First-principles data

Formula  Space group  Functional  Bulk modulus B_0 [GPa]
Cu28Zn12Ga11  R3m  r2SCAN meta-GGA  128
YNi3Zn9  C2/m, No. 12  r2SCAN meta-GGA  117